r2SCAN on r2SCAN+rVV10 geometries run on amorphous Al2O3 with 7.2 F atoms/nm², surface Al atom (bonded to 2 F and O, and to F of the adsorbate; 0.2 Å below the adsorbate-free surface's top heavy atom) beside intact adsorbed BF3, adsorbate coverage of 0.90 per nm² (remark: one small patch, and a learned potential made the glass; the surface is metastable, as it has a lower form; a bond of the surface opens) finished: atoms-in-molecules (AIM) charge on Al in the ground state = 2.51 e, atoms-in-molecules (AIM) charge on Al with the core vacancy present and its charge counted = 3.05 e